Calculated properties

DFT-r2SCAN predicts that Hf5C4N [Immm, #71] has a bare Drude plasma energy of 4.55 eV, a minimum unscreened plasma energy over polarizations of 3.93 eV, a ħω of the lowest plasmon of 21.75 eV, a solar energy absorption of an opaque layer of 56 %, a visible light transmittance of a 10 nm film of 39 % and a spectral extent of optical hyperbolicity of 0.00 eV.

DFT-r2SCAN gives InZn4Ba2Si3 [P-4m2, #115] a bare Drude plasma energy of 3.98 eV, a minimum unscreened plasma energy over polarizations of 1.24 eV, a ħω of the lowest plasmon of 12.09 eV, a solar energy absorption of an opaque layer of 45 %, a visible light transmittance of a 10 nm film of 22 % and a spectral extent of optical hyperbolicity of 0.11 eV.

DFT-r2SCAN gives AgCuSr [P-6m2, #187] a bare Drude plasma energy of 5.25 eV, a minimum unscreened plasma energy over polarizations of 4.29 eV, a ħω of the lowest plasmon of 6.70 eV, a plasmonic figure of merit −ε′/ε″ at 633 nm of 0.54, a solar energy absorption of an opaque layer of 38 % and a visible light transmittance of a 10 nm film of 39 %.

DFT-r2SCAN gives In2TiZr3 [Cmmm, #65] a bare Drude plasma energy of 2.31 eV, a minimum unscreened plasma energy over polarizations of 2.00 eV, a ħω of the lowest plasmon of 14.31 eV, a plasmonic figure of merit −ε′/ε″ at 633 nm of 0.09, a solar energy absorption of an opaque layer of 42 % and a visible light transmittance of a 10 nm film of 24 %.

DFT-r2SCAN gives AlAgCu [C2/m, #12] a bare Drude plasma energy of 7.57 eV, a minimum unscreened plasma energy over polarizations of 7.32 eV, a ħω of the lowest plasmon of 12.80 eV, a plasmonic figure of merit −ε′/ε″ at 633 nm of 0.31, a solar energy absorption of an opaque layer of 29 % and a visible light transmittance of a 10 nm film of 21 %.

DFT-r2SCAN predicts that Pd5Ag5Au2 [C2/m] has a bare Drude plasma energy of 5.38 eV, a minimum unscreened plasma energy over polarizations of 5.02 eV, a plasmonic figure of merit −ε′/ε″ at 633 nm of 0.40, a solar energy absorption of an opaque layer of 36 %, a visible light transmittance of a 10 nm film of 29 % and a spectral extent of optical hyperbolicity of 0.00 eV.

DFT-r2SCAN gives ZnY4Se2S [P2/m, #10] a bare Drude plasma energy of 2.72 eV, a minimum unscreened plasma energy over polarizations of 2.45 eV, a ħω of the lowest plasmon of 14.89 eV, a plasmonic figure of merit −ε′/ε″ at 633 nm of 0.14, a solar energy absorption of an opaque layer of 53 % and a visible light transmittance of a 10 nm film of 48 %.

DFT-r2SCAN gives Sn3Nb12As [Pmmm, #47] a bare Drude plasma energy of 2.81 eV, a minimum unscreened plasma energy over polarizations of 2.74 eV, a ħω of the lowest plasmon of 19.52 eV, a solar energy absorption of an opaque layer of 40 %, a visible light transmittance of a 10 nm film of 17 % and a spectral extent of optical hyperbolicity of 0.00 eV.

DFT-r2SCAN predicts that SrRhAl4Si2 [P4/mmm] has a bare Drude plasma energy of 3.54 eV, a minimum unscreened plasma energy over polarizations of 2.87 eV, a ħω of the lowest plasmon of 15.44 eV, a solar energy absorption of an opaque layer of 47 %, a visible light transmittance of a 10 nm film of 20 % and a spectral extent of optical hyperbolicity of 0.00 eV.

DFT-r2SCAN predicts that Ru2Dy3Ge3 [Cmcm, #63] has a bare Drude plasma energy of 2.20 eV, a minimum unscreened plasma energy over polarizations of 1.78 eV, a ħω of the lowest plasmon of 16.79 eV, a solar energy absorption of an opaque layer of 51 %, a visible light transmittance of a 10 nm film of 32 % and a spectral extent of optical hyperbolicity of 0.00 eV.

DFT-r2SCAN predicts that Pd2SrSb [R-3m, #166] has a bare Drude plasma energy of 4.84 eV, a minimum unscreened plasma energy over polarizations of 1.36 eV, a ħω of the lowest plasmon of 2.65 eV, an energy width of the transparent range above the plasmon of 0.00 eV, a plasmonic figure of merit −ε′/ε″ at 633 nm of 0.22 and a solar energy absorption of an opaque layer of 45 %.

r2SCAN+rVV10 predicts that SrInBi4 [Cmcm] has a bare Drude plasma energy of 4.43 eV, a minimum unscreened plasma energy over polarizations of 3.84 eV, a ħω of the lowest plasmon of 12.22 eV, a plasmonic figure of merit −ε′/ε″ at 633 nm of 0.84, a solar energy absorption of an opaque layer of 26 % and a visible light transmittance of a 10 nm film of 23 %.

DFT-r2SCAN gives Ni2MgCa2 [C2/c, #15] a bare Drude plasma energy of 3.17 eV, a minimum unscreened plasma energy over polarizations of 2.72 eV, a ħω of the lowest plasmon of 6.97 eV, a plasmonic figure of merit −ε′/ε″ at 633 nm of 0.46, a solar energy absorption of an opaque layer of 38 % and a visible light transmittance of a 10 nm film of 31 %.

DFT-r2SCAN gives Sn4Ga3AgSr2 [P-4m2, #115] a bare Drude plasma energy of 4.95 eV, a minimum unscreened plasma energy over polarizations of 1.65 eV, a ħω of the lowest plasmon of 12.13 eV, a solar energy absorption of an opaque layer of 38 %, a visible light transmittance of a 10 nm film of 17 % and a spectral extent of optical hyperbolicity of 0.33 eV.

DFT-r2SCAN gives AuGe [Fddd, #70] a bare Drude plasma energy of 8.13 eV, a minimum unscreened plasma energy over polarizations of 7.42 eV, a ħω of the lowest plasmon of 12.48 eV, a plasmonic figure of merit −ε′/ε″ at 633 nm of 1.1, a solar energy absorption of an opaque layer of 18 % and a visible light transmittance of a 10 nm film of 16 %.

DFT-r2SCAN gives Ga9Ir2Sr [P6/mmm, #191] a bare Drude plasma energy of 3.19 eV, a minimum unscreened plasma energy over polarizations of 3.00 eV, a ħω of the lowest plasmon of 14.58 eV, a solar energy absorption of an opaque layer of 45 %, a visible light transmittance of a 10 nm film of 13 % and a spectral extent of optical hyperbolicity of 0.00 eV.

DFT-r2SCAN predicts that Zn3Ag3Mg [P6_3/m, #176] has a bare Drude plasma energy of 7.07 eV, a minimum unscreened plasma energy over polarizations of 6.39 eV, a ħω of the lowest plasmon of 9.21 eV, a plasmonic figure of merit −ε′/ε″ at 633 nm of 1.8, a solar energy absorption of an opaque layer of 21 % and a visible light transmittance of a 10 nm film of 33 %.

r2SCAN+rVV10 gives PdIr3Se8 [C2/m] a bare Drude plasma energy of 3.62 eV, a minimum unscreened plasma energy over polarizations of 2.90 eV, a ħω of the lowest plasmon of 21.77 eV, a solar energy absorption of an opaque layer of 48 %, a visible light transmittance of a 10 nm film of 35 % and a spectral extent of optical hyperbolicity of 0.00 eV.

DFT-r2SCAN gives ScNiS2 [P3m1, #156] a bare Drude plasma energy of 3.08 eV, a minimum unscreened plasma energy over polarizations of 2.31 eV, a ħω of the lowest plasmon of 1.22 eV, an energy width of the transparent range above the plasmon of 0.17 eV, a solar energy absorption of an opaque layer of 62 % and a visible light transmittance of a 10 nm film of 42 %.

DFT-r2SCAN gives C15 Laves phase Rh2Ce a bare Drude plasma energy of 2.88 eV, a ħω of the lowest plasmon of 10.19 eV, a plasmonic figure of merit −ε′/ε″ at 633 nm of 0.22, a solar energy absorption of an opaque layer of 35 %, a visible light transmittance of a 10 nm film of 16 % and an avg. Im ε_inter for λ from 800 to 2500 nm of 63.

DFT-r2SCAN predicts that GaPt2Ca2Ge3 [Cm, #8] has a bare Drude plasma energy of 4.56 eV, a minimum unscreened plasma energy over polarizations of 4.25 eV, a ħω of the lowest plasmon of 15.16 eV, a solar energy absorption of an opaque layer of 45 %, a visible light transmittance of a 10 nm film of 31 % and a spectral extent of optical hyperbolicity of 0.00 eV.

DFT-r2SCAN predicts that Ir5RuY6 [Immm, #71] has a bare Drude plasma energy of 4.65 eV, a minimum unscreened plasma energy over polarizations of 4.38 eV, a ħω of the lowest plasmon of 11.24 eV, a plasmonic figure of merit −ε′/ε″ at 633 nm of 0.90, a solar energy absorption of an opaque layer of 36 % and a visible light transmittance of a 10 nm film of 47 %.

r2SCAN+U gives TaCr2O6 [P-31m, #162] a bare Drude plasma energy of 1.58 eV, a minimum unscreened plasma energy over polarizations of 1.45 eV, a ħω of the lowest plasmon of 1.11 eV, an energy width of the transparent range above the plasmon of 0.83 eV, a solar energy absorption of an opaque layer of 80 % and a visible light transmittance of a 10 nm film of 81 %.

DFT-r2SCAN gives La5Sr [P4/mmm, #123] a bare Drude plasma energy of 2.13 eV, a minimum unscreened plasma energy over polarizations of 0.85 eV, a ħω of the lowest plasmon of 9.23 eV, a plasmonic figure of merit −ε′/ε″ at 633 nm of 0.44, a solar energy absorption of an opaque layer of 35 % and a visible light transmittance of a 10 nm film of 23 %.

DFT-r2SCAN gives LaMg3Ag2 [P6/mmm] a bare Drude plasma energy of 3.53 eV, a minimum unscreened plasma energy over polarizations of 2.58 eV, a ħω of the lowest plasmon of 9.74 eV, a plasmonic figure of merit −ε′/ε″ at 633 nm of 1.1, a solar energy absorption of an opaque layer of 28 % and a visible light transmittance of a 10 nm film of 35 %.

DFT-r2SCAN gives HoZnSn2 [P4/nmm] a bare Drude plasma energy of 5.31 eV, a minimum unscreened plasma energy over polarizations of 4.04 eV, a ħω of the lowest plasmon of 14.15 eV, a solar energy absorption of an opaque layer of 39 %, a visible light transmittance of a 10 nm film of 17 % and a spectral extent of optical hyperbolicity of 0.00 eV.

DFT-r2SCAN predicts that RhRuSrSb2 [I-4m2, #119] has a bare Drude plasma energy of 3.62 eV, a minimum unscreened plasma energy over polarizations of 3.13 eV, a ħω of the lowest plasmon of 12.03 eV, a solar energy absorption of an opaque layer of 48 %, a visible light transmittance of a 10 nm film of 32 % and a spectral extent of optical hyperbolicity of 0.00 eV.

DFT-r2SCAN gives Ni3B [P2_1/m, #11] a bare Drude plasma energy of 4.42 eV, a minimum unscreened plasma energy over polarizations of 3.95 eV, a ħω of the lowest plasmon of 15.73 eV, a plasmonic figure of merit −ε′/ε″ at 633 nm of 0.58, a solar energy absorption of an opaque layer of 36 % and a visible light transmittance of a 10 nm film of 32 %.

DFT-r2SCAN gives BaN4 [P-1, #2] a bare Drude plasma energy of 2.61 eV, a minimum unscreened plasma energy over polarizations of 1.71 eV, a ħω of the lowest plasmon of 3.08 eV, an energy width of the transparent range above the plasmon of 1.55 eV, a plasmonic figure of merit −ε′/ε″ at 633 nm of 0.91 and a solar energy absorption of an opaque layer of 43 %.

DFT-r2SCAN gives Al3PdCa2 [R-3m, #166] a bare Drude plasma energy of 5.03 eV, a minimum unscreened plasma energy over polarizations of 4.66 eV, a ħω of the lowest plasmon of 13.19 eV, a plasmonic figure of merit −ε′/ε″ at 633 nm of 0.65, a solar energy absorption of an opaque layer of 33 % and a visible light transmittance of a 10 nm film of 30 %.

DFT-r2SCAN gives CaCu4Ag [F-43m] a bare Drude plasma energy of 5.44 eV, a ħω of the lowest plasmon of 9.22 eV, a plasmonic figure of merit −ε′/ε″ at 633 nm of 0.63, a solar energy absorption of an opaque layer of 31 %, a visible light transmittance of a 10 nm film of 33 % and an avg. Im ε_inter for λ from 800 to 2500 nm of 38.

DFT-r2SCAN gives Al3V2 [P4/m, #83] a bare Drude plasma energy of 3.49 eV, a minimum unscreened plasma energy over polarizations of 3.26 eV, a ħω of the lowest plasmon of 17.61 eV, a plasmonic figure of merit −ε′/ε″ at 633 nm of 0.00, a solar energy absorption of an opaque layer of 43 % and a visible light transmittance of a 10 nm film of 28 %.